trigonal Zr3Sn2S5Se5 [P3m1, #156] by HSE06+D3(BJ) => E_f -1.23 eV atom⁻¹
BeCdGe2P4 [I-4] by DFT-PBEsol => vL (polycrystal) 5.915 km/s, shear sound speed (polycrystalline) 3.409 km/s, θD from elastic constants 417.9 K